At the DD-RSH-CAM level, a substitutional bromine impurity at the sulfur site in cubic zinc monosulfide shows a r_min(Br–Zn), charge state q = +1 of 2.58 angstrom and an off-center distance of the Br dopant, charge state +1 of 0.00 angstrom.